Simulation summary

When an O vacancy near the interface of orthorhombic Hf0.5Zr0.5O2(100) on amorphous Al2O3 (0.8 Å into the orthorhombic Hf0.5Zr0.5O2 from interface 1, at a site bonded to 1 Al + 1 Hf + 1 Zr) is calculated with HSE (remark: one site in one model; shallow levels aren't counted), the preferred charge state with EF at the top of the valence band of orthorhombic Hf0.5Zr0.5O2 is 2 e and the stable charge state with the Fermi level at the CBM of orthorhombic Hf0.5Zr0.5O2 is 0.00 e.
We ran HISS on interstitial O near the interface of orthorhombic Hf0.5Zr0.5O2(100) on amorphous SiO2 (0.4 Å into the orthorhombic Hf0.5Zr0.5O2 from interface 1, bonded to 1 Hf + 2 O at charge +2, bonded to 1 Hf + 1 Si + 1 Zr at charge -2) (remark: one site in one model; shallow levels aren't counted; the defect moves or rebonds away from this site; its depth differs with its charge) and found that its preferred charge state with EF at the top of the valence band of orthorhombic Hf0.5Zr0.5O2 is 2 e and its stable charge state with the Fermi level at the CBM of orthorhombic Hf0.5Zr0.5O2 is -2 e.